Computed values

rhombohedral As<sub>3</sub>Bi<sub>2</sub>Ga<sub>3</sub>In<sub>2</sub> (#160) / PET-OMat-S (machine-learned potential) / lowest zone-center optical phonon frequency (negative if imaginary) 26.53 cm^-1
monoclinic CdPbSn<sub>2</sub>Te<sub>4</sub> (#10) / GGA-PBEsol / lowest zone-center optical phonon frequency (negative if imaginary) 26.19 cm^-1